Computed values

HSEsol gives TiTa₈ (100) (space group I4/mmm) (thickness t = 19.6 Å) a WF of 3.88 eV. HSE06 predicts that the (100) surface of WMoIrAg (space group Pmma) (8.9 Å film) has a WF of 4.85 eV. vdW-DF3-opt1 predicts that Hf₅Fe₄Zn (101) (space group P4/mmm) (thickness t = 12.2 Å) has a WF of 4.22 eV. r2SCAN predicts that BaNi₂Ga₂ (100) (space group I4/mmm) (thickness t = 6.2 Å) has a WF of 3.24 eV. r2SCAN predicts that BaCa₂Sn (001) (space group Cmcm) (thickness t = 9.0 Å) has a WF of 2.41 eV. PBEsol gives NiAu₅ (100) (space group C2/m) (thickness t = 17.5 Å) a WF of 5.15 eV. TM predicts that a slab model of the (111) surface of Cu₃Sn (film thickness ~9 Å) has a WF of 4.65 eV. PBEsol predicts that a slab model of the (001) surface of Pd₂Al (thickness ~15 Å, Pt replacing the outermost Pd atoms) has a WF of 5.35 eV. rVV10 predicts that a nanosheet of Hf₂ZrV₂Se₁₀ (space group C2/m) (2-layer slab) has a WF of 5.66 eV. r2SCAN gives Ti₅GeSb₂ (101) (space group I4/mcm) (thickness t = 6.9 Å) a WF of 3.82 eV. HSE06 predicts that CoPdNi₃ (010) (space group Cm) (thickness t = 3.8 Å) (remark: doubtful: the cells may be in different spin or electronic states, so their differences needn't come from the stated change) has a WF of 4.35 eV. r2SCAN gives the (100) surface of Zn2In3 (space group P4/mbm) (10.8 Å film) a WF of 4.18 eV. PBEsol predicts that In₆HgTe₄ (110) (space group P-1) (thickness t = 12.1 Å) has a WF of 4.39 eV. r2SCAN gives Fe₄Pt₃Pd₂ (100) (space group C2/m) (thickness t = 8.0 Å) a WF of 4.50 eV. HSE06 predicts that a (101) film of Mg5PdAg4 (about 13 Å thick ({510} on the underlying cubic axes), with Au for the outermost Ag) has a WF of 3.80 eV. HISS predicts that Ti₅Ru₄Zn (110) (space group P4/mmm) (thickness t = 8.6 Å) has a WF of 4.64 eV.